Computed values

- TaSi2 (space group P6222), Cl trapped at a vacancy of Ta: r2SCAN+rVV10 on rescaled r2SCAN geometries (remark: not checked against measurements) log₁₀ c_v for 50% Cl trapping at 100 °C (c_v in vacancies per host atom) -58.0, log₁₀ c_v for 50% Cl trapping at 400 °C (c_v in vacancies per host atom) -32.4, log₁₀ c_v for 50% Cl trapping at 800 °C (c_v in vacancies per host atom) -20.6
- AlTa2C (space group P63/mmc), Cl bound to the Ta vacancy: RPBE on rescaled r2SCAN geometries (remark: not checked against measurements) log₁₀ c_v for 50% Cl trapping at 100 °C (c_v in vacancies per host atom) -22.9, log₁₀ c_v for 50% Cl trapping at 400 °C (c_v in vacancies per host atom) -13.1, log₁₀ c_v for 50% Cl trapping at 800 °C (c_v in vacancies per host atom) -8.5